Calculated properties

At the DFT-HSE06 level, magnesium interstitial migration in beta-Ga₂O₃ (C2/m, monoclinic) (path: the lowest for long-range travel along one line, charge +2) (remark: a rival form or path lies close; not checked against measurements) shows an activation volume for migration (positive when the barrier increases with pressure) of -2.5 Å^3, a ∂Em/∂ε_biax in the (001) plane, tensile strain positive of -1 meV/% and a dE_m/dε (uniaxial stress ∥ [100], tensile ε > 0) of -4 meV/%.